{"formula": "ordered PtSe1.8Te0.2", "sg": "Cm", "xc": "rev-vdW-DF2", "density of states N(E) averaged over approximately EF ± 0.4 eV [states/eV per atom]": 0.323}
{"formula": "Hf2NbSnS8", "sg": "P2/m", "case": "+1% [001] uniaxial strain", "xc": "HSE06+D3(BJ)", "density of states N(E) averaged over approximately EF ± 0.4 eV [states/eV per atom]": 0.180, "strain energy [meV/atom]": 0.907, "axial stress under uniaxial loading (tensile positive) [GPa]": 1.337}
{"formula": "Pt2NiCu9", "sg": "Cmmm", "case": "+4.5% (001) biaxial strain", "xc": "DFT (PBEsol)", "density of states N(E) averaged over approximately EF ± 0.4 eV [states/eV per atom]": 0.533, "strain energy [meV/atom]": 14.30, "average in-plane stress (σxx + σyy)/2 (tensile > 0) [GPa]": 3.764}
{"formula": "W3TaS2Se4Te2", "sg": "P3m1", "case": "P3m1-ordered, unlike-pair fraction 4%", "xc": "DFT-LDA", "density of states N(E) averaged over approximately EF ± 0.4 eV [states/eV per atom]": 0.233}
{"formula": "U4ReOsAl6", "sg": "P-3m1", "xc": "PBEsol+SOC", "density of states N(E) averaged over approximately EF ± 0.4 eV [states/eV per atom]": 1.747, "maximum local spin moment [Bohr magnetons]": 1.604, "max. abs. orbital moment on a single atom [Bohr magnetons]": 1.098}
{"formula": "Li2RuO3", "sg": "C2/c", "case": "C2-ordered, unlike-pair fraction 56%", "xc": "SOGGA11", "density of states N(E) averaged over approximately EF ± 0.4 eV [states/eV per atom]": 0.533, "electron spin polarization in an energy window around EF [%]": 5.45, "maximum local spin moment [Bohr magnetons]": 0.825}
{"formula": "VTi5C6", "sg": "C2/m", "case": "+0.75% biaxial strain in the (100) plane", "xc": "TM", "density of states N(E) averaged over approximately EF ± 0.4 eV [states/eV per atom]": 0.257}
{"formula": "Pb3Si13", "sg": "R3m", "case": "at 2 GPa", "xc": "v2-sregTM", "density of states N(E) averaged over approximately EF ± 0.4 eV [states/eV per atom]": 0.148}
{"formula": "C4N5S3", "sg": "P-1", "xc": "DFT-LDA", "density of states N(E) averaged over approximately EF ± 0.4 eV [states/eV per atom]": 0.186}
{"formula": "NbWMo2Co12", "sg": "P-6m2", "xc": "SCAN+rVV10", "density of states N(E) averaged over approximately EF ± 0.4 eV [states/eV per atom]": 0.599, "electron spin polarization in an energy window around EF [%]": -0.95, "maximum local spin moment [Bohr magnetons]": 0.653}
{"formula": "TaFePt2", "sg": "I4/mmm", "case": "UUD spin structure", "xc": "TM", "density of states N(E) averaged over approximately EF ± 0.4 eV [states/eV per atom]": 0.544, "electron spin polarization in an energy window around EF [%]": -14.62, "maximum local spin moment [Bohr magnetons]": 2.284, "energy difference E − E(ferromagnetic start) [meV per Fe atom]": 65.88}
{"formula": "Co8Fe4AlSi3", "sg": "Pm-3m", "xc": "DFT (PBEsol)", "density of states N(E) averaged over approximately EF ± 0.4 eV [states/eV per atom]": 1.038, "electron spin polarization in an energy window around EF [%]": -65.43, "maximum local spin moment [Bohr magnetons]": 2.717}
{"formula": "Ta2Pt2S6TeSe", "sg": "Cm", "xc": "mTASK", "density of states N(E) averaged over approximately EF ± 0.4 eV [states/eV per atom]": 0.292}
{"formula": "Np2Te5", "sg": "P42/nmc", "case": "+1.5% [110] uniaxial strain", "xc": "optB86b-vdW", "density of states N(E) averaged over approximately EF ± 0.4 eV [states/eV per atom]": 1.772, "electron spin polarization in an energy window around EF [%]": 87.70}
{"formula": "TiTaO4", "sg": "I41/a", "case": "at 20 GPa", "xc": "r2SCAN meta-GGA", "density of states N(E) averaged over approximately EF ± 0.4 eV [states/eV per atom]": 0.415, "electron spin polarization in an energy window around EF [%]": 72.85, "maximum local spin moment [Bohr magnetons]": 0.791}
{"formula": "Ti4PtNiAl6", "sg": "Imm2", "case": "+1% biaxial strain in the (001) plane, other dimensions held", "xc": "mBEEF", "density of states N(E) averaged over approximately EF ± 0.4 eV [states/eV per atom]": 0.674}
{"formula": "VCo4Ga3", "sg": "Cmmm", "case": "Cmmm-ordered, unlike-pair fraction 33%", "xc": "r2SCAN meta-GGA", "density of states N(E) averaged over approximately EF ± 0.4 eV [states/eV per atom]": 0.420, "electron spin polarization in an energy window around EF [%]": 38.18, "maximum local spin moment [Bohr magnetons]": 0.812, "energy relative to the I4/mmm ordering [meV/atom]": 29.69}
{"formula": "Zr6FeCd5", "sg": "Immm", "xc": "DFT-LDA", "density of states N(E) averaged over approximately EF ± 0.4 eV [states/eV per atom]": 0.845}
{"formula": "Pt3O4", "sg": "Pm-3n", "case": "-1% uniaxial strain along [001]", "xc": "r2SCAN meta-GGA", "remark": "doubtful", "density of states N(E) averaged over approximately EF ± 0.4 eV [states/eV per atom]": 0.616}
{"formula": "SnIn4Te7", "sg": "P-3m1", "case": "constrained to the SnSb4Te7 lattice", "xc": "DFT-LDA", "density of states N(E) averaged over approximately EF ± 0.4 eV [states/eV per atom]": 0.403}
{"formula": "Au8Zn2Cd", "sg": "C2/m", "xc": "vdW-DF3-opt2", "density of states N(E) averaged over approximately EF ± 0.4 eV [states/eV per atom]": 0.261}
{"formula": "Mg4La4BiP3O2", "sg": "Amm2", "xc": "HSE06 hybrid DFT", "density of states N(E) averaged over approximately EF ± 0.4 eV [states/eV per atom]": 0.371}
{"formula": "Mn4Co8ZnIn3", "sg": "Pm-3m", "case": "(110)-plane biaxial strain: +1%, cell clamped out of plane", "xc": "HSE06 hybrid DFT", "density of states N(E) averaged over approximately EF ± 0.4 eV [states/eV per atom]": 0.423, "electron spin polarization in an energy window around EF [%]": -48.99, "maximum local spin moment [Bohr magnetons]": 3.962}
{"formula": "Ru2NiCuAl2", "sg": "P4mm", "case": "-1% [100] uniaxial strain", "xc": "r2SCAN meta-GGA", "density of states N(E) averaged over approximately EF ± 0.4 eV [states/eV per atom]": 0.815, "strain energy [meV/atom]": 0.557, "axial stress under uniaxial loading (tensile positive) [GPa]": -1.519}